Simulation summary

compound, space group, method, remark, highest optical phonon frequency at Γ [cm⁻¹]
ZrPd3B, Pm-3m, MACE-MPA-0 (machine-learned potential), without LO-TO splitting, 473